DFT results

Within SG4, a (11-20)-oriented YZrB<sub>4</sub> surface in No. 191 (9.6 Å film) is found to have a density of states within about 0.2 eV of the Fermi level of 0.364 states/eV per atom.

Within HLE17, a (010)-oriented BaAgSbSe<sub>3</sub> surface in No. 11 (10.6 Å film) is found to have an electron affinity of 4.37 eV.

A neutral Ba vacancy (site 1 of 2) in Ba3YFe2O9 in P-3m1 (30-atom cell) was studied in PBEsol+DMFT, where its largest lasting moment of a d shell in the paramagnet equals 3.067 μB and its largest instantaneous moment of a d shell equals 3.308 μB.

a (10-10)-oriented PdNiGe surface in No. 189 (5.4 Å film) was studied in PBEsol, where its density of states within about 0.2 eV of the Fermi level equals 0.507 states/eV per atom.